Simulation summary

compound; symmetry; case; theory; result; experiment
ordered Na₀.₅Li₀.₅AuPbTe₂; P2; -; DFT (PBEsol); mean atomic volume 29.3 Å³ per atom; -
Ag₂SiSe₃; P2₁/c; uniaxial [010] strain of -1.2%; DFT (PBEsol); softest optical mode frequency at q = 0 (negative if unstable) 28.53 1/cm; -
BePbSb₂; I-42d; -; DFT (PBEsol); "c33 68.33 GPa; c44 29.96 GPa; maximum zone-centre vibrational frequency of the computational cell 486.8 1/cm; ν_H 0.284; polycrystalline longitudinal sound velocity 3.433 km s⁻¹; isotropic aggregate V_S 1.884 km s⁻¹"; -
1T-VTe₂; P-3m1; -4.5% (0001) biaxial strain; r²SCAN+D3(BJ); "lattice parameter along the a axis 3.531 Å; unit cell dimension c 6.984 Å; ρ_calc 6.741 g cm⁻³; mean nearest-neighbor separation 2.691 Å; shortest center-to-vertex distance in the Te coordination polyhedron 2.691 Å; longest Te–X distance (X = first-shell neighbor) 2.691 Å"; unstrained VTe2 (CdI2 type, P-3m1): a = 3.689, c = 6.405 Å